Simulation summary

| Compound | Symmetry | System | Functional | Remark | Hole effective mass (harmonic mean over directions) [m_e] |
|---|---|---|---|---|---|
| triclinic C₅H₄P₂O₃Se₂ | P-1, no. 2 | - | TASK | doubtful | 2.697 |
| monoclinic ordered In₀.₄Al₀.₆N | C2/m, no. 12 | biaxially strained by +2% in the (001) plane | TM | - | 0.593 |
| β-lutetium pyrosilicate | - | P = 3 GPa | r²SCAN | - | 2.670 |
| orthorhombic SrGeSe₂ | Pmc2₁, no. 26 | - | r²SCAN | - | 0.397 |